Calculated properties

Calculations on MoB2O6 (#72) with DFT-r2SCAN yield a B quadrupolar coupling magnitude of 1.34 MHz and a highest nuclear quadrupole resonance frequency of boron of 0.698 MHz.

Calculations on Y2Rh5AgGe2 (#127) with DFT-r2SCAN yield a Ge quadrupolar coupling magnitude of 17.1 MHz and a highest nuclear quadrupole resonance frequency of germanium of 2.80 MHz.

With r2SCAN+U, we obtain for K2Cu3RuF12 (#166) a Cu quadrupolar coupling magnitude of 118 MHz, a highest nuclear quadrupole resonance frequency of copper of 58.9 MHz, a zz component of the Ru electric-field-gradient tensor in its principal axis system of -24.1 ×10²¹ V/m², an EFG asymmetry parameter η at the Ru site of 0.09, a Ru quadrupolar coupling magnitude of 268 MHz and a highest nuclear quadrupole resonance frequency of ruthenium of 80.1 MHz.

Calculations on SrCaMgSi2O7 (P21) with DFT-r2SCAN yield a Ca quadrupolar coupling magnitude of 2.52 MHz, a highest nuclear quadrupole resonance frequency of calcium of 0.538 MHz, a zz component of the Mg electric-field-gradient tensor in its principal axis system of 0.95 ×10²¹ V/m², an EFG asymmetry parameter η at the Mg site of 0.18, a Mg quadrupolar coupling magnitude of 4.55 MHz and a highest nuclear quadrupole resonance frequency of magnesium of 1.36 MHz.

With DFT-r2SCAN, we obtain for HfTaCN (#160) a N quadrupolar coupling magnitude of 0.240 MHz and a highest nuclear quadrupole resonance frequency of nitrogen of 0.180 MHz.

Calculations on TaV2W2Si10 (#139) with DFT-r2SCAN yield a V quadrupolar coupling magnitude of 3.90 MHz, a highest nuclear quadrupole resonance frequency of vanadium of 0.835 MHz, a zz component of the W electric-field-gradient tensor in its principal axis system of -15.3 ×10²¹ V/m² and an EFG asymmetry parameter η at the W site of 0.00.

Calculations on Ca2Au7Ga (#115) with DFT-r2SCAN yield a Ga quadrupolar coupling magnitude of 6.73 MHz and a highest nuclear quadrupole resonance frequency of gallium of 3.37 MHz.

Calculations on BaMnV2O8 (#147) with r2SCAN+U yield a Mn quadrupolar coupling magnitude of 6.59 MHz, a highest nuclear quadrupole resonance frequency of manganese of 1.98 MHz, a zz component of the V electric-field-gradient tensor in its principal axis system of 1.22 ×10²¹ V/m², an EFG asymmetry parameter η at the V site of 0.00, a V quadrupolar coupling magnitude of 1.54 MHz and a highest nuclear quadrupole resonance frequency of vanadium of 0.329 MHz.

Calculations on LiGaMo2O8 (#2) with DFT-r2SCAN yield a Ga quadrupolar coupling magnitude of 10.1 MHz and a highest nuclear quadrupole resonance frequency of gallium of 5.45 MHz.

Calculations on Hf2Al6Ge (#12) with DFT-r2SCAN yield a Ge quadrupolar coupling magnitude of 96.5 MHz and a highest nuclear quadrupole resonance frequency of germanium of 16.0 MHz.

Calculations on Ba4PuNb3O12 (#229) with r2SCAN+U yield a Nb quadrupolar coupling magnitude of 115 MHz and a highest nuclear quadrupole resonance frequency of niobium of 19.1 MHz.

With r2SCAN+rVV10, we obtain for Rb2InHCl6 (#8) an In quadrupolar coupling magnitude of 147 MHz, a highest nuclear quadrupole resonance frequency of indium of 24.3 MHz, a zz component of the H electric-field-gradient tensor in its principal axis system of 2.33 ×10²¹ V/m², an EFG asymmetry parameter η at the H site of 0.00, a H quadrupolar coupling magnitude of 0.161 MHz and a highest nuclear quadrupole resonance frequency of hydrogen of 0.121 MHz.